{"compound": "bismuth diselenide", "space_group": "R-3m", "system": "(11-20) slab", "method": "r2SCAN+D4", "remark": "perhaps lowered by a distortion", "surface energy [J/m2]": 0.2}